Task: estimate the r2SCAN on HSE06 geometries result for Cu replacing Ti in anatase titanium dioxide in I4₁/amd (charge -2, spin 1/2, about C2v symmetry, nucleus: Ti with 6 O at 1.85 to 2.01 Å, 3.72 Å from the atom with the most spin, mean of 2 alike) (remark: not checked against measurements).
Answer: quadrupole coupling eQVzz/h of ⁴⁷Ti -15.2 MHz